Calculations on the gas-phase reaction SiCl3N(CH3)2 → CH3NCH2 + SiHCl3 with optB88-vdW//PBE0-D3(BJ) (remark: not checked against measurements) yield a molar reaction enthalpy at 298 K of 153.6 kJ/mol.
With DFT (PBEsol), we obtain for the Hᵢ–Hᵢ complex in 2H-WSe₂ (2H polytype, at the measured lattice, charge 0, Ci but nearly C2h symmetry, local vibrational mode: the 2nd highest of 5, mainly a rattling of the whole H2 molecule) a harmonic frequency ω of 671 1/cm.
Calculations on Nb_{Si} in beta-Si₃N₄ (spin state with total moment 2 μB for defect charge -1 and 1 μB for defect charge -2) with HISS + one-dimensional multiphonon theory with HSE06 coupling (remark: such values missed their lab check badly, and real capture can be far faster) yield an electron trapping cross-section at room temperature, direct multiphonon mechanism, trap charge -1 before capture of 3.4e-17 cm².
With r2SCAN+rVV10, we obtain for Gd-substituted wurtzite GaN (33.3% cation-site substitution) ((0001) thin film under +3% biaxial strain, one quasirandom Ga₃₂Gd₁₆N₄₈ supercell, monodomain state) an e33^clamped-ion of -0.70 C/m2, an internal-strain contribution to the piezoelectric constant e33 of 2.71 C/m2 and a C33 at fixed internal atomic coordinates of 318 GPa.
With ωB97X-D3(BJ), we obtain for gaseous TaCl5(OH2)⁺ (doublet, cation of: aquapentachlorotantalum) a maximum Hirshfeld spin population on a single Cl atom of 0.53 and a Hirshfeld spin population on the aqua ligand of 0.0.
With r2SCAN meta-GGA, we obtain for the recoil ejection of CuCl from the surface of initially bare Cu(110), then modified (added Cl: 1.4 per nm²) (kick along the outward normal to the group CuCl as a whole with ligands that it shared with its neighbours, which has 7 Cu-Cu and 1 Cl-Cu bonds to the surface and whose Cu lies 1.83 Å below the highest atom, 0.72 nm² cell at 0 K) (remark: this method missed its lab check on differences between elements' cohesive energies) an energy to remove a neutral CuCl fragment to infinity without any relaxation of 4.36 eV.
Calculations on a Ge dangling bond back-bonded to three Ge atoms near the Al₂O₃/Ge(001) interface (0.7 Å into the Ge from interface 1, the upper (001) face of Ge against Al2O3, total charge +1, reaction: Ge-H + H on an anion → bare Ge + H2) with HSE06 + transition-state theory with a kT/h prefactor (remark: one path at one site in one model; an end point may not be fully relaxed; the reactants have a lower arrangement; not checked against measurements) yield a log10(kf/s⁻¹) with zero-point energy correction at 125 °C of -14.5 and a log10(kf/s⁻¹) with zero-point energy correction at 400 °C of -3.1.
With r2SCAN-D4//rev-vdW-DF2, we obtain for solid Hf(C6H10NO2)2(OtBu)2 (C6H10NO2 has SMILES CC([O-])=CC(=O)N(C)C) (molecular crystal, C2/c symmetry, primitive-cell Z = 2, hypothetical structure with the Ti analogue as template) (remark: the same calculation in rev-vdW-DF2 missed its lab check on differences between like compounds) a ΔE_sub (static, no vibrations) of 141.9 kJ/mol, an enthalpy of sublimation at 298 K, estimated as the static sublimation energy minus 2RT of 137.0 kJ/mol and a D4 contribution to ΔE_sub (static) of 86.6 kJ/mol.
Calculations on the reaction AlMe2(OiPr) → AlC4H10O* + CH3* (AlMe2(OiPr) = isopropoxodimethylaluminium) on amorphous SiO₂ film surface with an areal OH density of 4.1/nm² (1.45 nm² surface unit cell) with HSE06-D3(BJ)//r2SCAN+rVV10 (remark: r2SCAN+rVV10 missed its lab check on barriers; one patch of a glass that a learned potential made; the slab has a lower form) yield a transition-state energy referenced to the reactants at infinite separation of 1.81 eV.
With r2SCAN+rVV10, we obtain for Al-doped, O-deficient anatase TiO₂ (2 Al_Ti + 1 V_O in 24 f.u.) (space group P2/m, lowest-energy configuration sampled, fully relaxed at zero pressure) (remark: not checked against measurements) an O character of the VBM of 0.97 and a fractional contribution of titanium to the conduction band edge of 0.97.
With DFT-LDA, we obtain for TiO₂ with a rutile-type crystal structure ((111) epilayer, in-plane biaxial strain +0.5%, space group C2/m, rutile prototype axes a ≤ b, monodomain, strain clamped, T = 0 K) (remark: the same calculation in r2SCAN+rVV10 missed its lab check; undoped rutile TiO2 comes out much too soft) a relative permittivity normal to the film between −1 and +1 MV/cm of 232, an out-of-plane polarization change ΔP⊥ under an applied field of 1 MV/cm of 20.43 μC cm⁻² and an energy-storage density W at 1 MV/cm normal to the film of 8.95 J/cm³.
With RPBE on r2SCAN+rVV10 geometries, we obtain for one hafnium atom on an unsupported 1T-phase PtSe₂ monolayer with one selenium vacancy on the upper side (remark: the same calculation in r2SCAN+rVV10 missed its lab check; may not be converged) a relative energy of the permeation transition state (reference: isolated atom) of -3.50 eV.